formula	symmetry	theory	ε″ (interband, 0.5 eV)	ε″ (interband, 0.75 eV)	ε″ (interband, 1 eV)	ε″ (interband, 1.25 eV)	ε″ (interband, 1.5 eV)	ε″ (interband, 2 eV)
CaRh2In	P4/mmm	DFT (r2SCAN)	28	25	20	24	23	15